Simulation summary

Task: estimate the HSE06 result for a (311̄) slab of Ca₂NiRuO₆ (C2/m, monoclinic) (outermost layer a half-occupied layer of O, subsurface a half-occupied layer of O and O, from the bulk band edges).
Answer: EA 5.85 eV